the reaction WO(OH)* → WO* + OH* on Si-terminated tetragonal WSi2(112) was studied in rev-vdW-DF2, where its W–O distance in the transition state, breaking bond equals 2.66 Å, its magnitude of the TS imaginary frequency with the slab atoms held fixed equals 104 cm-1, its Q_ads^TS (Bader, net) equals -0.57 e and its ZPE correction to the forward barrier equals 0.01 eV.